Calculations on the loss of one H atom from adsorbed Hf(NH)Br to the Hf/N-terminated HfN(100) surface, leaving HfNBr* and H* with rev-vdW-DF2 (remark: the program warned about an electronic state; the barrier may be too low, as DFT didn't follow the whole path) yield a N-H distance in the transition state (breaking bond) of 1.48 Å, a magnitude of the transition state's imaginary frequency (rigid slab) of 1251 cm-1, a net Bader charge on the adsorbate in the transition state of -0.78 e and a zero-point correction to the forward barrier of -0.12 eV. With rev-vdW-DF2, we obtain for the loss of one H atom from adsorbed CH3C(CH3)NH to the Mo(110) surface, leaving CH3C(CH3)N* and H* a N-H distance in the transition state (breaking bond) of 1.37 Å, a magnitude of the transition state's imaginary frequency (rigid slab) of 1142 cm-1, a net Bader charge on the adsorbate in the transition state of -0.87 e and a zero-point correction to the forward barrier of -0.17 eV. Calculations on bond scission in HN(CH3)2* yielding N(CH3)2* + H* on Si-terminated TiSi(210) (axes chosen so that b < c < a) with rev-vdW-DF2 yield a N-H distance in the transition state (breaking bond) of 1.59 Å, a magnitude of the transition state's imaginary frequency (rigid slab) of 752 cm-1, a net Bader charge on the adsorbate in the transition state of -0.58 e and a zero-point correction to the forward barrier of -0.25 eV. With rev-vdW-DF2, we obtain for the reaction NH3* + Cl* → NH2* + HCl* on Rh(111) precovered with 6.0 Cl per nm² (1.01 nm² cell) a N-H distance in the transition state (breaking bond) of 1.65 Å, a H-Cl distance in the transition state (forming bond) of 1.42 Å, a magnitude of the transition state's imaginary frequency (rigid slab) of 432 cm-1, a net Bader charge on the adsorbate in the transition state of -0.22 e and a zero-point correction to the forward barrier of -0.19 eV.